Simulation summary

1. hexagonal GaN, pair made of a N monovacancy and a Mg-on-Ga substitution, charge +1, spin 1/2, about Cs symmetry, nucleus: Ga with 4 N at 1.93 to 2.00 Å, 6.25 Å from the atom with the most spin: r2SCAN on HSE06 geometries (remark: this charge is never the stable one) ⁶⁹Ga quadrupole coupling constant 14.8 MHz, ∫(ρ↑ − ρ↓) dV over the atom's Voronoi cell 0.004 electrons